DFT results

r2SCAN meta-GGA run on GdCuO2 [P63/mmc], (10-11) surface, ending in half a plane of Gd over O finished: surface energy σ = 1.06 J/m²